First-principles data

crystal; system; functional; remark; result
gaseous SiF2I2; name: difluorodiiodosilane; CCSD(T)//ωB97X-D3(BJ); not checked against measurements; "adiabatic electron affinity 1.29 eV; anion vertical detachment energy 2.61 eV"
indium arsenide (InAs); selenium atom occupying an arsenic lattice site, in the q = +1 charge state; DFT (PBEsol); -; distance from Se to In (the 4 nearest In) 2.76 Å
β-Si3N4(0001) with 6.0 OH and 6.0 NH per nm², carrying the product of Ru(dmbd)(CO)3 → Ru(dmbd)(CO)2* + CO; reaction Ru(dmbd)(CO)2* + H2 → Ru(dmbd)(CO)2(H2) (which leaves the surface), simulation cell cross-section 1.50 nm²; HSE06-D3(BJ)//r2SCAN+rVV10; "not checked against measurements; the saddle may be that of another motion; the slab has a lower form"; "activation barrier (from the adsorbed state) 0.46 eV; transition-state energy (relative to the separated reactants) 0.36 eV"
isolated neutral In–La diatomic system; lowest-lying state found, unrestricted orbitals; scalar-relativistic r2SCAN; -; "expectation value of S² (2.4 Å apart) 2.03; expectation value of S² (2.6 Å apart) 6.01; expectation value of S² (2.8 Å apart) 6.01"